Task: estimate the DFT (r2SCAN) result for NiSnY (Pnma) (remark: metallic, and in good metals electrons carry most of the heat).
Answer: bulk over shear modulus 2.03, longitudinal sound speed 4.70 km/s, transverse sound speed 2.56 km/s, mean sound speed 2.86 km/s, Debye temperature 312 K and minimum lattice thermal conductivity 0.74 W/(m K)

Task: estimate the r2SCAN shifted to the HSE06 gap result for F5GaMg (Immm).
Answer: onset of direct absorption at 1 per μm 8.55 eV, theoretical onset above band gap 0.48 eV, onset of direct absorption at 10 per μm 9.16 eV, direct absorption at 589 nm 0.00 per μm and efficiency of an ideal solar cell 0.5 μm thick by direct absorption 0.0 %

Task: estimate the r2SCAN+rVV10 result for H2O7Ti3 (C2/m).
Answer: hole density of states mass 14 m_e, effective density of valence states at 300 K 1.4e+21 per cm³ and distance to the next valence band 0.00 eV

Q: What does DFT (r2SCAN) give for Al4Mg4Y5 (I4/m) (remark: metallic, and in good metals electrons carry most of the heat)?
A: The bulk over shear modulus is 2.17, the longitudinal sound speed is 5.22 km/s, the transverse sound speed is 2.79 km/s, the mean sound speed is 3.11 km/s, the Debye temperature is 317 K and the minimum lattice thermal conductivity is 0.70 W/(m K).

Task: estimate the DFT (r2SCAN) result for GaPt2Sn (P-6m2) (remark: metallic, and in good metals electrons carry most of the heat).
Answer: bulk over shear modulus 3.56, longitudinal sound speed 4.01 km/s, transverse sound speed 1.81 km/s, mean sound speed 2.04 km/s, Debye temperature 229 K and minimum lattice thermal conductivity 0.60 W/(m K)

Q: What does r2SCAN+rVV10 give for CuIn3Sb2Te2 (P-4m2)?
A: The shear modulus is 21.5 GPa, the Young's modulus is 56.3 GPa, the Poisson ratio is 0.31, the density is 5.84 g/cm³, the hydrostatic bulk modulus is 48.6 GPa and the universal anisotropy index is 0.72.

Task: estimate the DFT (r2SCAN) result for GaIn3La2Zn4 (P-4m2).
Answer: absorption of a small sphere in water (400 to 700 nm) 13 μm²/μm³ and absorption of a small sphere in water (700 to 1350 nm) 5.0 μm²/μm³

Task: estimate the DFT (r2SCAN) result for melilite-type Be2Dy2GeO7.
Answer: quadrupole coupling size (Ge) 2.91 MHz and highest NQR line (Ge) 0.485 MHz